Calculated properties

monoclinic H4MnO2Cl2 (space group C2/m), substitutional S impurity at the Cl site (SCl), substitution level 1/8 by DFT (r2SCAN) (remark: not the ground state) => net spin moment of the cell 19 μB, largest spin moment on one atom 4.548 μB
cubic K4BaU3O12 (space group Im-3m), substitutional vanadium impurity at the U site, substitution level 1/6 by DFT-PBEsol => net spin moment of the cell 1 μB, largest spin moment on one atom 0.150 μB